Simulation summary

formula; symmetry; method; result
W3Al2GeSi3; C2; r2SCAN; "spectral reflectance R(λ) at 450 nm 46 %; spectral reflectance R(λ) at 550 nm 49 %; spectral reflectance R(λ) at 633 nm 47 %; spectral reflectance R(λ) at 650 nm 47 %"
gadolinium iodide (Gd2I5); P21/m; r2SCAN+rVV10; mean atomic volume 37 Å³/atom
ScZrFeCu intermetallic; F-43m; r2SCAN; total magnetic moment per atom 0.1 Bohr magnetons per atom
strontium aluminum tungsten oxide (Sr3Al2WO9); P-3m1; r2SCAN; "Al 3p orbital occupancy per atom 0.7; occupied Al 3p band centre relative to the VBM -4.33 eV; W 5d orbital occupancy per atom 3.1; occupied W 5d band centre relative to the VBM -5.30 eV; O 2p orbital occupancy per atom 5.1; occupied O 2p band centre relative to the VBM -2.84 eV"